DFT results

formula & theory & remark & result \\
\hline
elementary step TaF5* + AlI2* → TaF4* + AlFI2* on Al-terminated Al3Ta(110) & harmonic transition-state theory on r²SCAN+rVV10//rev-vdW-DF2 & the same calculation in rev-vdW-DF2 missed its lab check on barriers & log10 of the forward reaction rate per site in s⁻¹ at unit coverages and 200 °C 11.7; log10 of the forward reaction rate per site in s⁻¹ at unit coverages and 300 °C 11.9; log10 of the forward reaction rate per site in s⁻¹ at unit coverages and 400 °C 12.1; log10 kb (s⁻¹ per site, unit coverages) at 300 °C 4.7 \\
the reaction MoCl4* + SiI3* → MoCl3* + SiClI3* on Si-terminated tetragonal MoSi2(112) & harmonic transition-state theory on optB88-vdW//rev-vdW-DF2 & the same calculation in rev-vdW-DF2 missed its lab check on barriers; the surface itself rearranges; further bonds break past the saddle & log10 of the forward reaction rate per site in s⁻¹ at unit coverages and 200 °C 8.5; log10 of the forward reaction rate per site in s⁻¹ at unit coverages and 300 °C 9.2; log10 of the forward reaction rate per site in s⁻¹ at unit coverages and 400 °C 9.8 \\
dissociation step *CH3CCHCCH3 → *CH3CCH + *CH3C on the (110) facet of NiAl terminated by both Al and Ni & harmonic transition-state theory on optB88-vdW//rev-vdW-DF2 & the same calculation in rev-vdW-DF2 missed its lab check on barriers & decadic logarithm of the forward rate coefficient in s⁻¹ at 200 °C 3.8; decadic logarithm of the forward rate coefficient in s⁻¹ at 300 °C 5.4; decadic logarithm of the forward rate coefficient in s⁻¹ at 400 °C 6.5; log10 kb (s⁻¹ per site, unit coverages) at 300 °C 2.5 \\
detachment of CH2CCH2 from surface-bound Co(CH2CCH2), with both CH2CCH2 and Co staying adsorbed, on Co(0001) & harmonic transition-state theory on optB88-vdW//rev-vdW-DF2 & the same calculation in rev-vdW-DF2 missed its lab check on barriers; the program warned about an electronic state & decadic logarithm of the forward rate coefficient in s⁻¹ at 200 °C 8.8; decadic logarithm of the forward rate coefficient in s⁻¹ at 300 °C 9.5; decadic logarithm of the forward rate coefficient in s⁻¹ at 400 °C 10.0; log10 kb (s⁻¹ per site, unit coverages) at 300 °C 10.7 \\
TiHI3* → TiI3* + H* on the Al-terminated Al3Ti(110) surface & harmonic transition-state theory on r²SCAN+rVV10//rev-vdW-DF2 & the same calculation in rev-vdW-DF2 missed its lab check on barriers; the saddle has no imaginary mode on a rigid slab & decadic logarithm of the forward rate coefficient in s⁻¹ at 200 °C 8.4; decadic logarithm of the forward rate coefficient in s⁻¹ at 300 °C 9.2; decadic logarithm of the forward rate coefficient in s⁻¹ at 400 °C 9.8; log10 kb (s⁻¹ per site, unit coverages) at 300 °C 10.2 \\
CH2CHCC* → CHCHCC* + H* on Al/Rh-terminated RhAl(110) & harmonic transition-state theory on rev-vdW-DF2 & this method missed its lab check on barriers & decadic logarithm of the forward rate coefficient in s⁻¹ at 200 °C 7.8; decadic logarithm of the forward rate coefficient in s⁻¹ at 300 °C 8.5; decadic logarithm of the forward rate coefficient in s⁻¹ at 400 °C 9.1; log10 kb (s⁻¹ per site, unit coverages) at 300 °C 7.8 \\
C2H2(a) → 2 CH(a) over Ru(10-15) & harmonic transition-state theory on r²SCAN+rVV10//rev-vdW-DF2 & the same calculation in rev-vdW-DF2 missed its lab check on barriers & decadic logarithm of the forward rate coefficient in s⁻¹ at 200 °C 1.4; decadic logarithm of the forward rate coefficient in s⁻¹ at 300 °C 3.4; decadic logarithm of the forward rate coefficient in s⁻¹ at 400 °C 4.9; log10 kb (s⁻¹ per site, unit coverages) at 300 °C -0.8; log10 of the reaction probability per gas-surface collision at 300 °C 0.0 \\
CNC(CH3)NCO* fragmentation step giving CH3C(N)NC* + CO* on an Ir(111) slab & harmonic transition-state theory on r²SCAN+rVV10//rev-vdW-DF2 & the same calculation in rev-vdW-DF2 missed its lab check on barriers & decadic logarithm of the forward rate coefficient in s⁻¹ at 200 °C 7.0; decadic logarithm of the forward rate coefficient in s⁻¹ at 300 °C 8.3; decadic logarithm of the forward rate coefficient in s⁻¹ at 400 °C 9.1; log10 kb (s⁻¹ per site, unit coverages) at 300 °C 3.4 \\